Simulation summary

According to HSE06 hybrid DFT, Tc on Ge's site in rutile GeO2 (P42/mnm) (charge -1, spin 1, about D2h symmetry, nucleus: Tc with 6 O at 2.00 to 2.01 Å, part of the defect and with the most spin) (remark: transition-metal guests' couplings missed their lab check; the orbital term is left out, and may be large) has an isotropic ⁹⁹Tc hyperfine coupling a of -386 MHz and an axial ⁹⁹Tc hyperfine coupling b (A∥ = a + 2b) of 71.0 MHz.